Computed values

1. amorphous In-Zn oxide (In:Zn = 1:3), O atom (bonded to 4 Zn; to 1 In and 3 Zn without the defect; 3.47 Å from the defect) at an O vacancy (charge 0; the missing O was bonded to 2 In and 2 Zn; nearest metals In at 1.7 Å, Zn at 2.3 Å, In at 2.5 Å, Zn at 2.6 Å and Zn at 3.1 Å): LAK on r2SCAN geometries (remark: such values missed their lab check; a learned potential made the glass; it may ionize in a larger cell; includes a lasting rearrangement of the glass) quadrupole coupling C_Q of ¹⁷O -2.04 MHz
2. melt-quenched amorphous InGaZnO4 (quench rate 270 K/ps), O atom (bonded to 2 Ga and 1 Zn at 1.83 to 1.97 Å), pristine, quenched model 7: r2SCAN (remark: such values missed their lab check; a learned potential made the glass) quadrupole coupling C_Q of ¹⁷O 4.55 MHz, field-gradient asymmetry η 0.72
3. amorphous oxide of In and Zn in the atomic ratio 2:1, O atom (bonded to 3 In and 1 Zn at 1.94 to 2.29 Å), pristine, quenched model 1: HSE06 on r2SCAN geometries (remark: such values missed their lab check; a learned potential made the glass) quadrupole coupling C_Q of ¹⁷O -2.48 MHz
4. amorphous oxide with a metal composition of In:Ga:Zn = 1:2:1, O atom (neighbours Ga at 1.85 Å (which has 4 O), Ga at 1.87 Å (4 O), Zn at 1.99 Å (3 O); 2.55 Å from the defect) at an O vacancy (charge 0; the missing O was bonded to 1 In, 2 Ga and 1 Zn; nearest metals In at 1.4 Å, Ga at 1.8 Å, Zn at 2.5 Å, Ga at 2.5 Å and Ga at 3.5 Å): HSE06 on r2SCAN geometries (remark: such values missed their lab check; a learned potential made the glass) quadrupole coupling C_Q of ¹⁷O 6.18 MHz, field-gradient asymmetry η 0.30
5. amorphous In-Ga-Zn oxide (In:Ga:Zn = 1:3:2), O atom (bonded to 2 Ga and 1 Zn; 2.69 Å from the defect) at interstitial H (charge -1; as H on metal; nearest metals Ga at 1.5 Å, Zn at 2.5 Å, In at 2.5 Å, Ga at 3.0 Å and Zn at 3.4 Å): r2SCAN (remark: such values missed their lab check; a learned potential made the glass; usually not the lowest form at this charge) quadrupole coupling C_Q of ¹⁷O 3.38 MHz, field-gradient asymmetry η 0.15
6. amorphous oxide of In and Zn in the atomic ratio 5:1, O atom (bonded to 4 In; to 3 In without the defect; 3.67 Å from the defect) at interstitial H (charge +1; as a hydroxyl; nearest metals Zn at 2.6 Å, In at 2.7 Å, Zn at 2.8 Å, In at 2.9 Å and In at 3.2 Å): LAK on r2SCAN geometries (remark: such values missed their lab check; a learned potential made the glass) quadrupole coupling C_Q of ¹⁷O 3.68 MHz
7. amorphous In2O3, O atom (bonded to 4 In; 3.89 Å from the defect) at interstitial H (charge +1; as a hydroxyl; nearest metals In at 2.6 Å, In at 2.8 Å, In at 2.9 Å, In at 3.2 Å and In at 3.3 Å): r2SCAN (remark: such values missed their lab check; a learned potential made the glass) quadrupole coupling C_Q of ¹⁷O -2.07 MHz, field-gradient asymmetry η 0.18
8. amorphous In-Ga-Zn oxide (In:Ga:Zn = 1:3:6), O atom (bonded to 1 Ga and 3 Zn; 2.81 Å from the defect) at interstitial H (charge -1; as a hydroxyl; nearest metals Ga at 2.4 Å, Zn at 2.5 Å, Zn at 2.6 Å, Zn at 2.7 Å and Ga at 2.9 Å): r2SCAN (remark: such values missed their lab check; a learned potential made the glass; metals trap two of the electrons, and in HSE06 such forms are almost never as stable as charge +1; includes a lasting rearrangement of the glass) quadrupole coupling C_Q of ¹⁷O 2.00 MHz, field-gradient asymmetry η 0.60
9. amorphous In-Ga-Zn oxide (In:Ga:Zn = 2:2:1), O atom (bonded to 2 In and 1 Zn at 1.95 to 2.15 Å), defect-free, quenched sample 7: HSE06 on r2SCAN geometries (remark: such values missed their lab check; a learned potential made the glass) quadrupole coupling C_Q of ¹⁷O 6.53 MHz
10. amorphous oxide with a metal composition of In:Ga:Zn = 1:1:2, O atom (bonded to 1 In, 1 Ga and 1 Zn; 2.99 Å from the defect) at an O vacancy (charge +2; the missing O was bonded to 1 In and 2 Ga; nearest metals In at 2.2 Å, Ga at 3.0 Å, Ga at 3.0 Å, Zn at 3.1 Å and Ga at 3.4 Å): HSE06 on r2SCAN geometries (remark: such values missed their lab check; a learned potential made the glass) quadrupole coupling C_Q of ¹⁷O 6.46 MHz
11. amorphous In-Ga-Zn oxide (In:Ga:Zn = 2:1:1), O atom (bonded to 2 In and 1 Ga; 3.86 Å from the defect) at interstitial H (charge +1; as a hydroxyl; nearest metals Ga at 2.3 Å, Zn at 2.5 Å, In at 2.7 Å, Ga at 2.7 Å and Zn at 2.8 Å): LAK on r2SCAN geometries (remark: such values missed their lab check; a learned potential made the glass) quadrupole coupling C_Q of ¹⁷O 5.86 MHz
12. amorphous oxide of In and Zn in the atomic ratio 1:1, O atom (bonded to 2 In and 2 Zn; 2.99 Å from the defect) at an O vacancy (charge +2; the missing O was bonded to 3 In and 1 Zn; nearest metals Zn at 2.1 Å, In at 2.2 Å, In at 2.5 Å, In at 2.7 Å and Zn at 3.4 Å): HSE06 on r2SCAN geometries (remark: such values missed their lab check; a learned potential made the glass) quadrupole coupling C_Q of ¹⁷O 1.52 MHz
13. amorphous oxide with a metal composition of In:Ga:Zn = 4:1:1, O atom (bonded to 1 In, 1 Ga and 2 Zn at 1.85 to 2.32 Å), pristine, quenched model 3: HSE06 on r2SCAN geometries (remark: such values missed their lab check; a learned potential made the glass) quadrupole coupling C_Q of ¹⁷O -3.35 MHz
14. amorphous oxide with a metal composition of In:Ga:Zn = 5:1:3, O atom (bonded to 4 In; 3.90 Å from the defect) at an O vacancy (charge 0; the missing O was bonded to 4 In; nearest metals In at 1.8 Å, In at 2.2 Å, In at 2.3 Å, In at 2.5 Å and In at 3.7 Å): r2SCAN (remark: such values missed their lab check; a learned potential made the glass) quadrupole coupling C_Q of ¹⁷O 2.22 MHz, field-gradient asymmetry η 0.83
15. amorphous oxide of In and Ga in the atomic ratio 1:2, O atom (bonded to 2 In and 1 Ga; 2.96 Å from the defect) at an O vacancy (charge 0; the missing O was bonded to 4 In; nearest metals In at 1.9 Å, In at 2.1 Å, In at 2.2 Å, Ga at 3.3 Å and In at 3.6 Å): LAK on r2SCAN geometries (remark: such values missed their lab check; a learned potential made the glass) quadrupole coupling C_Q of ¹⁷O 3.66 MHz